Calculated properties

WMoS₄ (tungsten molybdenum sulfide), 2D slab, uniaxially strained by +2% along a shortest lattice vector, transverse dimensions unchanged
functional: HSE06@PBE
electron affinity χ: 3.76 eV

Sb₂STe₂, 2D slab, biaxially strained in plane by -2.4%
functional: GGA-PBE
electron affinity χ: 4.15 eV

WMoSe₃Te, 2D slab, +0.75% uniaxial strain along the shortest lattice vector
functional: HSE06@PBE
remark: doubtful
electron affinity χ: 3.53 eV

In4AlGaS6, sheet, on the lattice of In4AlGaSe6
functional: HSE06@PBE
remark: doubtful
electron affinity χ: 4.51 eV